Simulation summary

Q: What does HSE06 give for the complex formed by calcium incorporated on the gallium sublattice and manganese incorporated on the gallium sublattice in wurtzite gallium nitride [P63mc] (lowest-energy structure taken separately for each charge) (remark: not checked against measurements)?
A: The lowest principal value of the force dipole tensor at defect charge q = 0 (positive when it dilates the crystal) is 7.1 eV, the P2 (q = 0), elastic dipole tensor eigenvalue with P1 ≤ P2 ≤ P3 (positive for expansion) is 12.8 eV and the elastic dipole tensor, max. principal value (q = 0, > 0 for expansion) is 16.9 eV.

Task: estimate the HSE06 result for Hf on La's site next to Sr on La's site in hexagonal La2O3 [P-3m1] (in its lowest form at each charge) (remark: not checked against measurements).
Answer: lowest principal value of the force dipole tensor at defect charge q = 0 (positive when it dilates the crystal) -4.2 eV, P2 (q = 0), elastic dipole tensor eigenvalue with P1 ≤ P2 ≤ P3 (positive for expansion) -2.9 eV and elastic dipole tensor, max. principal value (q = 0, > 0 for expansion) 3.1 eV

Q: What does DD-r2SCAN give for La on Zr's site next to Ta on Hf's site in HfZrO4 [Pc] (an ordered alloy, in its lowest form at each charge) (remark: not checked against measurements)?
A: The lowest principal value of the force dipole tensor at defect charge q = 0 (positive when it dilates the crystal) is 11.0 eV, the P2 (q = 0), elastic dipole tensor eigenvalue with P1 ≤ P2 ≤ P3 (positive for expansion) is 12.6 eV and the elastic dipole tensor, max. principal value (q = 0, > 0 for expansion) is 19.6 eV.

Q: What does HSE06 give for the complex formed by phosphorus incorporated on the silicon sublattice and a missing silicon atom in 4H-silicon carbide [P63mc] (lowest-energy structure taken separately for each charge) (remark: not checked against measurements)?
A: The minimum eigenvalue of the elastic dipole tensor P(q = -2), electron chemical potential at the VBM (positive for a defect that expands the host) is -2.9 eV, the P2 (principal elastic dipole components ordered P1 ≤ P2 ≤ P3, positive = expansive), q = -2, EF = E_VBM is 0.9 eV and the largest elastic dipole eigenvalue at charge -2, Fermi energy at the valence-band maximum (positive if the lattice expands) is 8.8 eV.